DFT results

r²SCAN+rVV10 gives planar-constrained hexagonal h-GaN with 16.7% of the cations replaced by Zn and 16.7% by Ti (epitaxial constraint: wurtzite-phase (0001), biaxial strain -2%, single quasirandom configuration, Ga32Zn8Ti8N48) an average effective coordination number of Ga of 3.1, an average bond length of Ga of 1.828 Å, an average effective coordination number of Zn of 3.0, an average bond length of Zn of 1.882 Å, an average effective coordination number of Ti of 3.6 and an average bond length of Ti of 1.881 Å.

r²SCAN ΔSCF on r²SCAN+rVV10 geometries gives a surface O atom (bonded to H and Zr, and to Si of the adsorbate; donating an H bond to Cl; 0.9 Å above the adsorbate-free surface's top heavy atom) beside intact adsorbed Si2Cl6 on OH-terminated m-ZrO2(-111) (4.5 bridging OH nm⁻²) (surface concentration Γ = 0.75 nm⁻²) (remark: its lab check passed, but had no case like this; partly dissociated, with a bond stretched by over 18%; a bond of the surface opens) an O 1s BE (vs. E_vac of the adsorbate-free surface, one-point calibration to experiment) of 536.92 eV, an O 1s core-level shift with respect to the substrate line of 2.25 eV, an initial-state contribution to the substrate-referenced oxygen 1s binding-energy shift of 1.11 eV and a final-state relaxation term in BE(O 1s) − BE(substrate O 1s) of 1.14 eV.

r2SCAN meta-GGA gives the (10-10) surface of SiO2 in P3121 (α-quartz structure, 17.0 Å slab, relaxed in the 1×1 cell, a corrugated cut whose sides interlock by 1.15 Å, with O outermost on both sides, on one of the slab's two faces, for the O atom 1.23 Å below the outermost atom) (remark: the slab may have begun to change phase, so it may depend on the thickness; may depend on the slab's thickness) an out-of-plane displacement Δz from the bulk site (positive outward) of 0.96 Å, a lateral atomic relaxation from the bulk-truncated position of 0.96 Å, a q_Bader of -1.63 e and a shortest O-Si interatomic distance of 1.611 Å.

r²SCAN+rVV10 predicts that an indium-on-lead substitution (In_{Pb}) in rock salt PbS has a r_min(In–S), charge state q = +1 of 2.64 Å and a displacement of In from the lattice site in charge state +1 of 0.01 Å.

r2SCAN meta-GGA gives near-interface H interstitial in Si2N2O/Si(001) (bonded to 1 Si (charge +1) or 1 Si (charge -1), 0.5 Å into Si from interface 1) (remark: one site in one model; shallow levels aren't counted; includes a wider rearrangement of the stack) a preferred charge state for a Fermi level at the Si valence-band edge of 1 e and a stable charge state with the Fermi level at the conduction band minimum of Si of -1 e.

r²SCAN+rVV10//rev-vdW-DF2 predicts that the Pt(111) surface with a 2,4-pentanedionate adlayer (1.69 nm² cell, acac: acetylacetonate) (remark: not checked against measurements) has an integral formation energy per adsorbate at 0.6 nm⁻² coverage, vs. CH4(g), H2O(g) and H2(g) of 5.12 eV, an integral formation energy per adsorbate at 1.2 nm⁻² coverage, vs. CH4(g), H2O(g) and H2(g) of 5.15 eV, an integral formation energy per adsorbate at 1.8 nm⁻² coverage, vs. CH4(g), H2O(g) and H2(g) of 5.14 eV, an integral formation energy per adsorbate at 2.4 nm⁻² coverage, vs. CH4(g), H2O(g) and H2(g) of 5.18 eV, an integral formation energy per adsorbate at 3.0 nm⁻² coverage, vs. CH4(g), H2O(g) and H2(g) of 5.30 eV and an integral formation energy per adsorbate at 3.5 nm⁻² coverage, vs. CH4(g), H2O(g) and H2(g) of 5.61 eV.

DD-PBE0 on HSE06 geometries gives the carbon-titanium pair (C_{N}–Ti_{Al}) in w-AlN (charge -1, spin 1/2, about Cs symmetry, nucleus: Al with 4 N at 1.85 to 1.90 Å, 3.14 Å from the atom with the most spin, mean of 2 alike) (remark: the isotropic part lacks core polarization) an isotropic ²⁷Al HFCC of 8.86 MHz and a ²⁷Al dipolar hyperfine coupling b (A∥ = a_iso + 2b) of 0.76 MHz.

RPBE on rescaled rev-vdW-DF2 geometries predicts that substitutional Ge at the Co site 1.9 Å below the Co/Si-terminated CoSi2(110) surface (remark: the same calculation in rev-vdW-DF2 missed its lab check on pure metals; metastable, as a structure with a displaced host atom lies lower) has a Ge_Co defect formation energy (μ_Ge from solid Ge, μ_Co from ferromagnetic bulk Co) of 2.31 eV and a segregation energy E_seg with respect to the same type of site at a depth of 3.8 Å (negative if this site is favoured) of -0.11 eV.